Compound  Symmetry  Case  Method  Remark  Result
tetragonal Ru₄MoHf₅(110) surface  P4/mmm  6.8 Å slab  r²SCAN+D3(BJ)-ATM  doubtful  density of states N(E) averaged over approximately EF ± 0.2 eV 0.941 states/eV per atom
CdHgOSe  Pca21  (100) surface, 16.7 Å film  HSE12s+SOC  -  calculated smallest valence-to-conduction band gap at the same k-point 0.906 eV
orthorhombic Sc₄CSe₃  Cmmm  neutral vacancy on the scandium sublattice (V_Sc) (13-fold site), 32 atoms per supercell  HSE  -  density of states N(E) averaged over approximately EF ± 0.4 eV 0.245 states/eV per atom
rhombohedral ZrScPSe  R3m  -  GGA-PBEsol  -  ΘD (elastic) 415.6 K
orthorhombic PdNi₅Si₃  Amm2  -  MACE-MPA-0 (machine-learned potential)  -  formation energy per atom -0.5 eV atom⁻¹
monoclinic Ni₈Co₄Y  C2/m  neutral vacancy on the nickel sublattice (V_Ni) (10-fold site), 26 atoms per supercell  GGA-PBEsol  -  avg. 1NN radial relaxation around the defect (+ outward, − inward) -0.002 Å; maximum host-atom displacement 0.129 Å
monoclinic Hf₅Te₈  C2/m  sulfur at the tellurium position (S_Te) (site 1 of 3), 1 in every 16 substituted  r²SCAN  -  density of states N(E) averaged over approximately EF ± 0.4 eV 0.441 states/eV per atom
tetragonal Pt₂ScSi₂(100) surface  P4/nmm  7.7 Å slab  PET-OMat-S (machine-learned potential)  -  surface energy σ 1.4 J m-2
orthorhombic GaLiK₂As₂  Cmce  zinc at the gallium position (Zn_Ga), 1 in every 4 substituted  vdW-DF2  -  calculated widest gap in the density of states around EF 0.697 eV; calculated energy separation between the highest filled and lowest empty states 0.000 eV
PoSe  P4/mmm  -  GGA-PBEsol  -  B0 55 GPa
orthorhombic CuNiSc(100) surface  Cmcm  3.9 Å slab  DFT-LDA  -  vacuum work function 3.8 eV
trigonal AcLi₂NaP₂  P3̄m1  -  PET-OMat-S (machine-learned potential)  -  isotropic shear modulus μ (Hill approximation) 39.84 GPa; isotropic Young's modulus in the Voigt–Reuss–Hill (VRH) scheme 93.69 GPa; C11 105.8 GPa; C12 23.74 GPa; C13 23.01 GPa; C33 84.63 GPa
orthorhombic Cr₅B₂P  Fmmm  -  DFT-LDA  -  density of states N(E) averaged over approximately EF ± 0.4 eV 1.023 states/eV per atom
monoclinic Pt₂Sn₂S₇Te  Cm  -  TASK  -  calculated widest gap in the density of states around EF 1.052 eV; calculated energy separation between the highest filled and lowest empty states 1.052 eV
monoclinic Al₅Ni₄Co(110) surface  C2/m  7.6 Å slab  MEAM (force field)  -  surface energy σ 1.8 J m-2
orthorhombic ordered Sn₀.₇₅Ge₀.₂₅O₂  C222  neutral vacancy on the tin sublattice (V_Sn) (site 1 of 2), 36-atom supercell, elemental reference states  MACE-MPA-0 (machine-learned potential)  -  defect formation energy 10.1 eV
monoclinic Zr₂HfN₂O₃  Cm  -  r²SCAN  -  unit-cell parameter a 10.60 Å; b lattice parameter 4.037 Å; cell parameter along the c axis 10.59 Å
In₂Ni₂Sr  -  (001)-oriented slab, ~10 Å thick, indexed on the ordered crystal's axes, outermost In replaced by Sn  r²SCAN  -  vacuum work function 4.5 eV
Zn2HgS3  Cmc21  -  HSE  -  density 5.441 g cm⁻³; average distance from each atom to its closest neighbor 2.384 Å; unit-cell parameter a 11.83 Å; b lattice parameter 6.836 Å; cell parameter along the c axis 6.453 Å; mean bond length at the Zn site for 4-fold coordination 2.353 Å
monoclinic MnCd₃S₂Se₂  C2/m  -  vdW-DF2  -  mean atomic volume 23 A^3/atom
monoclinic MoNb₂Se₆  C2/m  two-dimensional (2D) nanosheet, number of layers: 2  HISS  -  vacuum work function 5.6 eV
Sc2IrBiO8  Cmmm  neutral Bi-on-Sc antisite, 24-atom cell  r²SCAN+D3(BJ)  not the ground state; doubtful: the moment doesn't fit the electron count, so bands are partly filled on this k-mesh  total spin magnetic moment of the cell 2.583 μB; max. atomic spin moment ms 0.743 μB
Rb2CdZnF6  Fm-3m  Hg substituting for Cd, 1 in 4  DD-RSH-CAM  -  calculated widest gap in the density of states around EF 8.282 eV; calculated energy separation between the highest filled and lowest empty states 8.282 eV
tetragonal Al₂PtRhFe₂Ti₂  P4̄m2  gold at the rhodium position (Au_Rh), 1 in every 4 substituted  PBEsol+DMFT  -  largest persistent d-electron local moment in the paramagnet 0.938 μB; largest equal-time local magnetic moment of any d shell 1.831 μB
cubic ZnRh₂Ge  Fm3̄m  -  HSE  -  density of states N(E) averaged over approximately EF ± 0.2 eV 0.274 states/eV per atom; average electron speed at the Fermi level 6.158 10⁵ m/s
tetragonal Cu₂BeSiTe₄  I4̄2m  -  HSE  doubtful: it includes the strain energy of another functional's geometry  formation energy per atom -0.3 eV atom⁻¹
hexagonal Ga₂In₃Ba₃  P6₃/mmc  neutral nitrogen at an interstitial site (Nᵢ), 32 atoms per supercell  r²SCAN+SOC  -  density of states N(E) averaged over approximately EF ± 0.4 eV 0.445 states/eV per atom
Ta3O7F  Cmmm  (010) surface, 5.3 Å film  r²SCAN+D3(BJ)  -  ionization potential 6.2 eV
La2BiO2  I4/mmm  neutral Bi vacancy, 25-atom cell  r²SCAN  -  avg. 1NN radial relaxation around the defect (+ outward, − inward) -0.036 Å; maximum host-atom displacement 0.154 Å
HfTiNi2Si2  Pmn21  -  r²SCAN  -  density of states N(E) averaged over approximately EF ± 0.4 eV 0.426 states/eV per atom
triclinic NiHf₂P  P1̄  -  rev-vdW-DF2  -  density of states N(E) averaged over approximately EF ± 0.4 eV 0.638 states/eV per atom
monoclinic TaCaBa₂O₆  C2/m  -  SevenNet-l3i5 (machine-learned potential)  -  isotropic shear modulus μ (Hill approximation) 39.48 GPa; isotropic Young's modulus in the Voigt–Reuss–Hill (VRH) scheme 105.4 GPa; νH 0.334; polycrystalline longitudinal elastic wave velocity vl 5.057 km s⁻¹; polycrystalline shear wave velocity 2.523 km s⁻¹; ΘD (elastic) 335.6 K